When the reaction Al(CH3)2* → AlCH3* + CH3* (decomposition of an adsorbed fragment; the group's CH3 moves to a surface Ga atom that is bonded to its site, and its Al atom bonds to a surface P atom that is two bonds from its site) at two bonded surface atoms (Ga-CH3 and P-Al(CH3)2) on otherwise clean GaP(110) surface (periodic cell with a 1.25 nm² cross section) is calculated with transition-state theory on HSE06-D3(BJ)//r2SCAN+rVV10 (remark: r2SCAN+rVV10 missed its lab check on barriers; the surface rearranged as it relaxed), the log₁₀(k/s⁻¹) from the initial state at 400 °C is 9.7, the log₁₀(k/s⁻¹) from the initial state at 550 °C is 10.3 and the log₁₀(k/s⁻¹) from the initial state at 700 °C is 10.6.
When the reaction H* + H* → H2(g) (recombinative desorption) at two bonded surface atoms (In-H and N-H) on otherwise clean InN(10-10) surface (1.61 nm² slab cell) is calculated with transition-state theory on HSE06-D3(BJ)//r2SCAN+rVV10 (remark: r2SCAN+rVV10 missed its lab check on barriers), the base-10 logarithm of the barrier-crossing rate constant in s⁻¹ at 400 °C is -4.7, the base-10 logarithm of the barrier-crossing rate constant in s⁻¹ at 550 °C is -1.4 and the base-10 logarithm of the barrier-crossing rate constant in s⁻¹ at 700 °C is 0.9.
We ran transition-state theory on HSE06-D3(BJ)//r2SCAN+rVV10 on the etch step (*N)Si(OH)3 + H2O(g) + H2O(g) → *NH + H2O(g) + Si(OH)4(g) (H2O breaking the last Si-N back bond, with a second H2O as the proton's relay; once the site has reacted with 2 H2O) on a-Si3N4 with 4.3 NH2/nm² and 4.3 NH/nm² (Si site with initial Si-O bond lengths of 1.62, 1.64 and 1.64 Å and Si-N of 1.75 Å, cleavage of the 1.75 Å bond, 1.16 nm² surface cell) (remark: r2SCAN+rVV10 missed its lab check on barriers; a higher saddle may lie on the way; a lower path may exist; its edge-sharing tetrahedra may be unusually reactive; one patch of a glass that a learned potential made; one site of one small amorphous model; the surface is metastable, as it has a lower form) and found that its common logarithm of the rate coefficient in s⁻¹ for crossing the barrier from the adsorbed state at 25 °C is -28.5, its common logarithm of the rate coefficient in s⁻¹ for crossing the barrier from the adsorbed state at 250 °C is -11.6 and its common logarithm of the rate coefficient in s⁻¹ for crossing the barrier from the adsorbed state at 600 °C is -2.7.
We ran transition-state theory on ωB97M-V//r2SCAN+rVV10 on the reaction O-GeH3* + O3 → O-GeH2(OOOH)* (oxidant's insertion; following O-H* + Ge2H6 → O-GeH3* + GeH4; the grafted Ge is bonded to one O of the surface; GeH3 = germyl) on alpha-cristobalite SiO2 (101) surface, single silanol coverage 4.9 /nm² (1.63 nm² slab cell) (remark: not checked against measurements; one determinant describes ozone poorly) and found that its log10 of the rate coefficient in s⁻¹ for crossing the barrier out of the adsorbed state at 300 °C is 7.2 and its log10 of the rate coefficient in s⁻¹ for crossing the barrier out of the adsorbed state at 400 °C is 7.8.
We ran transition-state theory on rev-vdW-DF2//r2SCAN+rVV10 on the reaction CH2* → CH* + H* (decomposition of an adsorbed fragment; the group's H moves to a surface Si atom that is two bonds from its site) bridging the two atoms of one dimer (Si and Si) on otherwise clean Si0.5Ge0.5(001)-(2×1) strained to the Si lattice constant (−2.0%) (2.36 nm² slab cell) (remark: r2SCAN+rVV10 missed its lab check on barriers; one random arrangement of the alloy) and found that its base-10 logarithm of the barrier-crossing rate constant in s⁻¹ at 400 °C is -0.4, its base-10 logarithm of the barrier-crossing rate constant in s⁻¹ at 600 °C is 2.7, its base-10 logarithm of the barrier-crossing rate constant in s⁻¹ at 800 °C is 4.7 and its base-10 logarithm of the barrier-crossing rate constant in s⁻¹ at 1000 °C is 6.1.
When the reaction O-H* + InMe3 → O-InMe2* + CH4 (first ligand exchange) on hydroxylated monoclinic HfO2(-111) with 2.3 terminal and 2.3 bridging OH/nm² (1.31 nm² slab cell) is calculated with transition-state theory on rev-vdW-DF2//r2SCAN+rVV10 (remark: r2SCAN+rVV10 missed its lab check on barriers), the log10 of the rate coefficient in s⁻¹ for crossing the barrier out of the adsorbed state at 300 °C is 8.3 and the log10 of the rate coefficient in s⁻¹ for crossing the barrier out of the adsorbed state at 400 °C is 9.0.
When the reaction H* + H* → H2(g) (recombinative desorption) at two bonded surface atoms (Ga-H and As-H) on otherwise adsorbate-free GaAs(110) slab with an applied in-plane strain of −3.0% (1.27 nm² slab cell) is calculated with transition-state theory on RPBE//r2SCAN+rVV10 (remark: r2SCAN+rVV10 missed its lab check on barriers; a higher saddle may lie on the way), the base-10 logarithm of the barrier-crossing rate constant in s⁻¹ at 400 °C is 4.5, the base-10 logarithm of the barrier-crossing rate constant in s⁻¹ at 550 °C is 6.1 and the base-10 logarithm of the barrier-crossing rate constant in s⁻¹ at 700 °C is 7.2.
We ran transition-state theory on HSE06-D3(BJ)//r2SCAN+rVV10 on the reaction Ge-H* + ZnEt2 → Ge-ZnEt* + C2H6 (ligand exchange on a hydrogen-ended surface) on Ge(111):H with one H bonded to each outermost Ge (1.25 nm² slab cell) (remark: not checked against measurements) and found that its log10 of the rate coefficient in s⁻¹ for crossing the barrier out of the adsorbed state at 300 °C is 3.1 and its log10 of the rate coefficient in s⁻¹ for crossing the barrier out of the adsorbed state at 400 °C is 4.6.
When the reaction PHC(CH3)3* → PH2* + CH2C(CH3)2(g) (β-hydride elimination; the group's β H atom goes to the P atom that bore the alkyl) at the two atoms of one dimer (Si-PHC(CH3)3 and Si-H) on otherwise H-terminated Si(001)-(2×1) (2.36 nm² slab cell) is calculated with transition-state theory on RPBE//r2SCAN+rVV10 (remark: not checked against measurements; a lower path may exist; a structure isn't fully relaxed), the base-10 logarithm of the barrier-crossing rate constant in s⁻¹ at 400 °C is 1.6, the base-10 logarithm of the barrier-crossing rate constant in s⁻¹ at 600 °C is 4.6, the base-10 logarithm of the barrier-crossing rate constant in s⁻¹ at 800 °C is 6.5 and the base-10 logarithm of the barrier-crossing rate constant in s⁻¹ at 1000 °C is 7.8.
We ran transition-state theory on RPBE//r2SCAN+rVV10 on the reaction O-Zr(OtBu)3* + H2O → O-Zr(OH)(OtBu)2* + tBuOH (co-reactant's ligand exchange; following O-H* + Zr(OtBu)4 → O-Zr(OtBu)3* + tBuOH; the grafted Zr is bonded to two O of the surface) on hydroxylated m-ZrO2(-111) (4.5 bridging OH nm⁻²) (periodic cell with a 1.33 nm² cross section) (remark: r2SCAN+rVV10 missed its lab check on barriers; a higher saddle may lie on the way; the barrier may be largely the molecule's release from another site) and found that its common logarithm of the rate coefficient in s⁻¹ for reaction from the adsorbed state at T = 400 °C is 7.6.
We ran transition-state theory on HSE06-D3(BJ)//r2SCAN+rVV10 on the reaction H* + H* → H2(g) (recombinative desorption) at two bonded surface atoms (Ga-H and N-H) on otherwise adsorbate-free GaN(10-10) slab with an applied in-plane strain of +1.5% (1.35 nm² slab cell) (remark: r2SCAN+rVV10 missed its lab check on barriers) and found that its base-10 logarithm of the barrier-crossing rate constant in s⁻¹ at 700 °C is 1.2, its base-10 logarithm of the barrier-crossing rate constant in s⁻¹ at 900 °C is 3.3 and its base-10 logarithm of the barrier-crossing rate constant in s⁻¹ at 1100 °C is 4.8.